Calculated properties

The reaction Si-O + NH3 → Si-NH2 + H-O of one molecule with one Si-O bond in low-density amorphous SiO2 (mean over 3 typical bonds) was studied in r2SCAN on r2SCAN+rVV10 geometries (remark: barely checked against measurements; the glass is a bond-switching model; probably about 0.2 eV too low, to judge by coupled cluster on molecules; at some sites the starting state may be no true minimum; at some sites it includes the molecule's move from another atom, where it may react more easily), where its E_act with respect to the molecule's most favorable state next to the bond equals 2.09 eV.